- a-HfSiO₄–Ni₃Mn interface: r²SCAN with HSE06 band edges (remark: a learned potential made the glass; doubtful) hole barrier 4.183 eV
- a-ZrO₂–W₃Cu interface: r²SCAN with HSE06 band edges (remark: a learned potential made the glass; doubtful) hole barrier 3.816 eV
- a-Al₂O₃–largely disordered Mg₃V interface, with 7 O/nm² at the interface: r²SCAN with HSE06 band edges (remark: a learned potential made the glass; doubtful) hole barrier 5.096 eV
- a-Al₂O₃–Be₃Co interface: r²SCAN with HSE06 band edges (remark: a learned potential made the glass; doubtful) hole barrier 4.642 eV